DFT results

BaMg2O3 in Immm, (001) face, Mg-terminated, with O beneath, from the bulk band edges by r2SCAN meta-GGA -> ionization potential 4.38 eV
ZnBeSe2 in P-4m2, (112) face, Se-terminated, with ZnBe beneath, from the bulk band edges by r2SCAN meta-GGA -> ionization potential 5.93 eV
calcium nitride bromide in R-3m, (10-11) face, terminated by half a plane of Br, with Ca beneath, from the bulk band edges by r2SCAN meta-GGA -> ionization potential 4.66 eV
BaNi2(PO4)2 in R-3, (01-15) face, O-terminated, with O beneath, from the bulk band edges by r2SCAN+U -> ionization potential 7.76 eV
Sr2La2CoW2O12 in R-3m, (0001) surface, ending in Sr over 3 O, from the bulk band edges by HSE06 hybrid DFT -> ionization potential 4.64 eV
Na3CoO3 in P-1, (100) face, Na-terminated, with Co beneath, from the bulk band edges by r2SCAN+U -> ionization potential 4.10 eV
Cu2BeSnSe4 in I-4, (102) surface, ending in 2 Se over Cu2BeSnSe, from the bulk band edges by HSE06 hybrid DFT -> ionization potential 5.77 eV
nickel pyrovanadate in P21/c, (001) face, terminated by O (out of NiVO), with half a plane of O, NiV (out of NiVO) and O beneath, from the bulk band edges by HSE06 hybrid DFT -> ionization potential 8.88 eV
platinum(II) sulfide in P42/m, (001) face, terminated by half a plane of Pt, with 2 S beneath, from the bulk band edges by HSE06 hybrid DFT -> ionization potential 6.58 eV
BiTa3O9 in P21/m, (001) face, terminated by 2 O, with Bi beneath, from the bulk band edges by r2SCAN meta-GGA -> ionization potential 6.93 eV
Ca3Ge2P4 in P21/c, (10-1) surface, ending in Ge over GeP, from the bulk band edges by HSE06 hybrid DFT -> ionization potential 4.39 eV
MgZnS2 in P-4m2, (001) face, terminated by half a plane of Zn, with S beneath, from the bulk band edges by HSE06 hybrid DFT -> ionization potential 6.78 eV
LiNbO3-type magnesium titanate in R3c, (11-20) face, O-terminated, with O and O beneath, from the bulk band edges by r2SCAN meta-GGA -> ionization potential 7.39 eV
CdZnSe2 in R3m, (11-20) face, CdZnSe2-terminated, with CdZnSe2 beneath, from the bulk band edges by r2SCAN+rVV10 -> ionization potential 5.79 eV
La6IrO12 in R-3, (10-11) face, O-terminated, with LaO beneath, from the bulk band edges by HSE06 hybrid DFT -> ionization potential 5.98 eV
Ca4GeSi in R-3m, (01-15) surface, ending in Ca over Si, from the bulk band edges by r2SCAN meta-GGA -> ionization potential 3.52 eV
RbPSe6 in Pca21, (110) surface, ending in RbSe over 2 Se, from the bulk band edges by r2SCAN+rVV10 -> ionization potential 5.38 eV
brannerite-type ZnV2O6 in C2/m, (100) surface, ending in half a plane of Zn over O, from the bulk band edges by HSE06 hybrid DFT -> ionization potential 8.41 eV
chalcopyrite CuBS2, (102) face, S-terminated, with Cu2B2S2 beneath, from the bulk band edges by r2SCAN meta-GGA -> ionization potential 5.43 eV
Rb2Pb(SeO4)2 in R-3m, (01-12) face, O-terminated, with Rb beneath, from the bulk band edges by HSE06 hybrid DFT -> ionization potential 7.13 eV
SbAsS3 in Pnma, (001) face, S-terminated, with AsS beneath, from the bulk band edges by r2SCAN+rVV10 -> ionization potential 5.59 eV
Sr3In(BO3)3 in R-3, (31-42) face, terminated by SrO (out of Sr3B3O5), with O, O, Sr2B3O4 (out of Sr3B3O5) and 2 O beneath, from the bulk band edges by r2SCAN meta-GGA -> ionization potential 5.95 eV
AgZn2GaO4 in I-42m, (101) surface, ending in half a plane of Ag over O, from the bulk band edges by HSE06 hybrid DFT -> ionization potential 6.57 eV
W3TeO12 in P1, (100) surface, ending in 2 O over O and WTe, from the bulk band edges by HSE06 hybrid DFT -> ionization potential 10.44 eV